RPBE on rescaled rev-vdW-DF2 geometries run on one W atom filling a single Ir vacancy 0.8 Å beneath the Si-terminated (011) facet of IrSi, indexed with b < a < c (remark: the same calculation in rev-vdW-DF2 missed its lab check on pure metals) finished: substitution energy of W for Ir relative to bulk W and bulk Ir = 1.98 eV, segregation energy ΔE_seg referenced to a like site 3.5 Å beneath the surface (negative values favour this site) = 0.30 eV
RPBE on rescaled rev-vdW-DF2 geometries run on Si substituting for one Rh atom in the first layer of the Rh(110) surface (remark: the same calculation in rev-vdW-DF2 missed its lab check on pure metals) finished: substitution energy of Si for Rh relative to bulk Si and bulk Rh = -2.10 eV, segregation energy ΔE_seg referenced to a like site 5.2 Å beneath the surface (negative values favour this site) = -0.75 eV
BEEF-vdW on rescaled rev-vdW-DF2 geometries run on Ta substituting for one Ir atom at a depth of 1.8 Å in Ir(100) (remark: the same calculation in rev-vdW-DF2 missed its lab check on pure metals; the real surface reconstructs, unlike this one) finished: substitution energy of Ta for Ir relative to bulk Ta and bulk Ir = -2.43 eV, segregation energy ΔE_seg referenced to a like site 3.8 Å beneath the surface (negative values favour this site) = -0.53 eV
BEEF-vdW on rescaled rev-vdW-DF2 geometries run on one In atom filling a single Nb vacancy 4.1 Å beneath the Si-terminated (10-12) facet of NbSi2 (remark: the same calculation in rev-vdW-DF2 missed its lab check on pure metals) finished: substitutional impurity formation energy (μ_In set by gaseous InH3 minus 3/2 H2, μ_Nb by bulk solid Nb) = 2.37 eV
r2SCAN run on Rh on Ir's site in amorphous Ir45Ta55, mean over sites (remark: not checked against measurements; a learned potential made the glass; only 2 sites gave a value) finished: energy of substitution with Rh and Ir chemical potentials taken from the bulk elements = 0.15 eV
rev-vdW-DF2 run on Al in place of one Ir atom 4.4 Å below the Al/Ir-terminated IrAl(110) surface (remark: this method missed its lab check on pure metals) finished: substitution energy of Al for Ir relative to bulk Al and bulk Ir = 1.85 eV
RPBE on rescaled rev-vdW-DF2 geometries run on Sb substituting for one Pd atom at a depth of 1.9 Å in Pd(100) (remark: the same calculation in rev-vdW-DF2 missed its lab check on pure metals) finished: substitutional impurity formation energy (μ_Sb set by gaseous SbH3 minus 3/2 H2, μ_Pd by bulk solid Pd) = -3.01 eV, segregation energy ΔE_seg referenced to a like site 3.9 Å beneath the surface (negative values favour this site) = -0.07 eV
BEEF-vdW on rescaled rev-vdW-DF2 geometries run on P substituting for one W atom at a depth of 1.5 Å in W(100) (remark: the same calculation in rev-vdW-DF2 missed its lab check on pure metals) finished: substitutional impurity formation energy (μ_P set by gaseous PH3 minus 3/2 H2, μ_W by bulk solid W) = 0.43 eV, segregation energy ΔE_seg referenced to a like site 4.6 Å beneath the surface (negative values favour this site) = -1.26 eV